1. Fe4Al3 in R-3m, no spin: r2SCAN meta-GGA bulk modulus K 211 GPa
2. Gd5Y3O12 in I212121: r2SCAN meta-GGA bulk modulus K 144 GPa
3. Ta2ReSeS5 in Cm: r2SCAN meta-GGA bulk modulus K 41 GPa
4. Hf2TaB6 in P6/mmm: r2SCAN meta-GGA net magnetic moment μ 0.00 μ_B/atom